First-principles data

According to PBEsol, a Ca<sub>2</sub>CdAsSb(100) slab (Cmc2<sub>1</sub>, No. 36) (thickness t = 6.6 Å) has an ionization potential of 4.1 eV.

According to EV93, a V<sub>Fe</sub>[0] center in Na<sub>2</sub>NiFeF<sub>7</sub> (Imma, No. 74) (44-atom supercell) (remark: not the ground state) has a net magnetic moment of the simulation cell (spin only) of 20 μ_B and a maximum spin magnetic moment on a single atom of 4.155 μ_B.

According to optB88-vdW, VWC<sub>2</sub> (Imm2, No. 44) has a density of states within about 0.4 eV of the Fermi energy of 0.672 states/eV per atom.

According to PBEsol, CdBe<sub>2</sub>Se<sub>2</sub>S (Cc, No. 9) has an average electron effective mass of 0.23 mₑ.

At the HSE06 level, Ru3Rh (P63/mmc) shows a density of states within about 0.4 eV of the Fermi energy of 0.692 states/eV per atom.

At the LDA level, Zn substituting for Al (13-fold site) in Ti6Ir7Al16 (Fm-3m) (1 in 16) (remark: doubtful: it includes the strain energy of another functional's geometry) shows a substitution energy E<sub>sub</sub> of 1.1 eV.

At the HSE06 level, a V<sub>O</sub>[0] center (site 3 of 5) in stillwellite-type LaBSiO<sub>5</sub> (P3<sub>1</sub>, No. 144) (relative to the pure elements, supercell of 24 atoms) shows a formation energy E<sub>f</sub> of 6.0 eV.

At the r²SCAN+rVV10 level, an In<sub>Sn</sub> center in ordered Sn<sub>0.5</sub>Ge<sub>0.5</sub>O (P4/nmm, No. 129) (1/8 substitution) shows a length of lattice vector a of 3.669 Å, a unit-cell parameter c of 9.079 Å, an avg. dopant–NN distance (4 neighbors) of 2.229 Å and a per-atom volume change ΔV/V<sub>0</sub> of -0.700 %.

According to r2SCAN, Sc<sub>3</sub>MnCu<sub>2</sub>Pb<sub>3</sub> (Amm2, No. 38) has a net spin moment of 0.4 μB/atom.

At the BEEF-vdW level, the (001) surface of Y3Co (Pnma) (6.2 Å film) (remark: doubtful: it includes the strain energy of another functional's geometry) shows a surface energy σ of 1.1 J/m^2.

According to HSE06, a neutral P vacancy in Ba2AlSiP (P-1) (30-atom cell) has a theoretical largest E<sub>g</sub> near the Fermi energy of 0.443 eV and a theoretical E<sub>LUMO</sub> − E<sub>HOMO</sub> of 0.000 eV.

At the SCAN+rVV10 level, a Vac<sub>Rh</sub>[0] center in V<sub>6</sub>RhGa (Pm-3, No. 200) (32-atom supercell) shows a density of states within about 0.4 eV of the Fermi energy of 1.085 states/eV per atom.

According to SG4, a MgScGa(10-10) slab (P-62m, No. 189) (thickness t = 12.0 Å) (remark: doubtful: it includes the strain energy of another functional's geometry) has a surface energy σ of 1.5 J/m^2.

At the LDA level, a Pb<sub>W</sub> center in WP<sub>2</sub> (Cmc2<sub>1</sub>, No. 36) (1/12 substitution) shows a density of states within about 0.4 eV of the Fermi energy of 0.280 states/eV per atom.

At the vdW-DF-cx level, a neutral Hf vacancy in ScHfN (P3m1) (27-atom cell, from the pure elements) (remark: doubtful: it includes the strain energy of another functional's geometry) shows a formation energy E<sub>f</sub> of 3.6 eV.

At the HSE06 level, the (100) surface of Ga2BAs2Sb (Imm2) (9.7 Å film) shows a surface energy σ of 0.7 J/m^2.

At the vdW-DF-cx level, a Zr<sub>3</sub>ZnN(110) slab (Cmcm, No. 63) (thickness t = 12.7 Å) shows a theoretical band gap of 0.0 eV.

According to r2SCAN, a neutral Ne interstitial in Hf3Ti2In3 (P63/mcm) (32-atom cell, from the pure elements) has a formation energy E<sub>f</sub> of 3.9 eV.

At the HSE06 level, In<sub>2</sub>NAs (P1, No. 1) shows a theoretical E<sub>LUMO</sub> − E<sub>HOMO</sub> of 0.000 eV.

At the PBEsol level, a Pb<sub>Mo</sub> center in tetragonal MoGe<sub>2</sub> (Pb doping level: 11.1%) shows a density of states within about 0.4 eV of the Fermi energy of 0.325 states/eV per atom.

According to MACE-MPA-0 (machine-learned potential), Ba<sub>2</sub>Zr<sub>3</sub>O<sub>8</sub> (C2/m, No. 12) has a shear modulus (VRH average) of 35.79 GPa, a VRH Young's modulus of 95.43 GPa, a highest zone-center phonon frequency of the computed cell of 602.3 cm⁻¹, a ν<sub>VRH</sub> of 0.333, a speed of sound (longitudinal, polycrystalline) of 5.344 km/s and a transverse acoustic velocity v<sub>T</sub> in polycrystalline form of 2.672 km/s.

According to MACE-MPA-0 (machine-learned potential), Zr2Ta3Ir (P63/mmc) has a frequency of the lowest Γ-point optical mode (negative values denote imaginary frequencies) of 49.28 cm⁻¹.

At the PBEsol level, a V<sub>Sb</sub>[0] center (site 5 of 6) in InAl<sub>5</sub>Sb<sub>6</sub> (Pm, No. 6) (24-atom supercell) (remark: doubtful) shows a net magnetic moment of the simulation cell (spin only) of 0.104 μ_B and a maximum spin magnetic moment on a single atom of 0.005 μ_B.

At the rVV10+U level, W incorporated on the Cr sublattice (W_Cr) in SrMnCr2O8 (#147) (1 of 6 replaced) (remark: not the ground state) shows a net magnetic moment of the simulation cell (spin only) of 15 μ_B and a maximum spin magnetic moment on a single atom of 4.475 μ_B.